We ran r2SCAN on VWMoCr [F-43m] and found that its energy of formation is 0.01 eV/atom.
When Ca1 Mg1 Rb2 Sb2 [P-4m2] is calculated with r²SCAN+rVV10, the energy of formation is -0.86 eV/atom.
We ran r2SCAN on La5 O12 Re2 [C2/m] and found that its energy of formation is -3.09 eV/atom.
We ran r²SCAN+rVV10 on Li1 Se4 U1 Y1 [Imma] and found that its energy of formation is -1.74 eV/atom.
When C14H13N5OZn [P-1] is calculated with r²SCAN+rVV10, the energy of formation is -0.05 eV/atom.
When Fe4 Ni1 O8 Zn1 [R3m] is calculated with r²SCAN+U, the energy of formation is -1.59 eV/atom.
When N1 Ni1 Zr2 [Cmcm] is calculated with r2SCAN, the energy of formation is -1.11 eV/atom.
When Bi2 Pd8 Sn1 [Immm] is calculated with r2SCAN, the energy of formation is -0.32 eV/atom.
When cubic perovskite AgMgF3 [Pm-3m] is calculated with r2SCAN, the energy of formation is -2.76 eV/atom.
When Ba1 Ca1 F7 Sb1 [P21/c] is calculated with r2SCAN, the energy of formation is -3.49 eV/atom.
We ran r2SCAN on Fe4 Mo1 Ti5 [P4/mmm] and found that its energy of formation is -0.16 eV/atom.
When Cl6 K1 Mn1 Sr1 [C2/c] is calculated with r²SCAN+U+rVV10, the energy of formation is -1.96 eV/atom.
We ran r2SCAN on Ag1 Mn1 O1 S1 [P4/nmm] and found that its energy of formation is -1.02 eV/atom.
When Mo2 Nb1 S2 Se4 [R3m] is calculated with r²SCAN+rVV10, the energy of formation is -0.91 eV/atom.
We ran r²SCAN+U on Ra2La4CuPtO10 [Cmmm] and found that its energy of formation is -2.94 eV/atom.
We ran r2SCAN on Ag1 S2 Sc1 Se1 Sn1 [Cmcm] and found that its energy of formation is -1.02 eV/atom.